Computed values

Formula & Case & Method & Remark & Result \\
\hline
bare buckled-dimer Si(100)-p(2×2) surface & band of the umbrella of CH3 bonded to Si (3 modes per cell) at the reacting site after the step SiMe3Cl → SiMe3* + Cl*, in-plane cell area of 1.2 nm² & r2SCAN+rVV10 & the product may have lower forms & harmonic wavenumber of the band's lowest mode 1248 cm-1; harmonic wavenumber of the band's highest mode 1265 cm-1 \\
bare α-Al2O3(0001) & band of the symmetric C-H stretch of CH3 bonded to Si (3 modes per cell) at the reacting site after the step SiMe3(NMe2) → SiMe3* + NMe2*, 1.4 nm² cell & r2SCAN+rVV10 & such values missed their lab check in r2SCAN+rVV10; the product may have lower forms & harmonic wavenumber of the band's lowest mode 2999 cm-1; harmonic wavenumber of the band's highest mode 3011 cm-1; harmonic wavenumber (as seen by a field normal to the surface) 3003 cm-1; harmonic wavenumber (as seen by a field parallel to the surface) 3009 cm-1 \\